| formula | space group | method | remark | E_form [eV atom⁻¹] |
|---|---|---|---|---|
| tetragonal Al1 Ga1 O4 Po1 | I-4m2, No. 119 | r2SCAN+D4 | - | -1.9 |
| monoclinic Al1 Au1 S2 | P2/c, No. 13 | SevenNet-0 (machine-learned potential) | - | -0.7 |
| orthorhombic Al1 B3 Bi2 P2 | Cmm2, No. 35 | DFT (r2SCAN) | - | 0.4 |
| tetragonal Al1 In3 Te4 | I422, No. 97 | LAK | doubtful: it includes the strain energy of another functional's geometry | -0.2 |
| tetragonal Ga2 In3 N5 | I-4m2, No. 119 | PET-OMAD-S (machine-learned potential) | - | -0.2 |
| monoclinic Cr1 Rb1 S1 Te1 | Cm, No. 8 | SCAN | doubtful: it includes the strain energy of another functional's geometry | -1.0 |
| Zr4ZnInN2 | P-6m2 | DFT (r2SCAN) | - | -1.2 |
| trigonal C1 Se2 Ta1 W1 | P3m1, No. 156 | HSE06+D3(BJ) | - | -0.6 |